Computed values

With r²SCAN, we obtain for Hf5 N4 (I4/m) a mean atomic volume of 13 Å3/atom.
With r²SCAN, we obtain for Ca2 Ga2 S3 Se2 (P-3m1) a mean atomic volume of 25 Å3/atom.
With r²SCAN, we obtain for In1 Ti6 Zn5 (Immm) a mean atomic volume of 16 Å3/atom.
With r²SCAN, we obtain for Mg2 O3 Sr1 (P-3m1) a mean atomic volume of 12 Å3/atom.
Calculations on Ni9 Si2 Sn1 (P4/mmm) with r²SCAN yield a mean atomic volume of 11 Å3/atom.
Calculations on Al1 B2 Ir5 Mg2 (P4/mbm) with r²SCAN yield a mean atomic volume of 13 Å3/atom.
Calculations on N4 Ti1 W3 (Pm-3m) with r²SCAN yield a mean atomic volume of 10 Å3/atom.
With r²SCAN, we obtain for Ti4GeN3 (P63/mmc) a mean atomic volume of 11 Å3/atom.
With r²SCAN, we obtain for Mg1 O2 Sr1 (P3121) a mean atomic volume of 15 Å3/atom.
With r²SCAN, we obtain for Al1 Si1 W1 (P3212) a mean atomic volume of 14 Å3/atom.
Calculations on Hf1 Se4 Ta1 (C2/m) with r2SCAN+rVV10 yield a mean atomic volume of 23 Å3/atom.
With r²SCAN, we obtain for Hf1 Zr1 (P-6m2) a mean atomic volume of 23 Å3/atom.
Calculations on As4 Ca5 P4 (C2/m) with r²SCAN yield a mean atomic volume of 24 Å3/atom.
Calculations on Sc4SiTe3 (P2/c) with r2SCAN+rVV10 yield a mean atomic volume of 24 Å3/atom.
Calculations on Mn1 Ni2 Te3 (P63/mmc) with r²SCAN yield a mean atomic volume of 21 Å3/atom.
Calculations on In2 Mg1 Y1 (I-42m) with r²SCAN yield a mean atomic volume of 25 Å3/atom.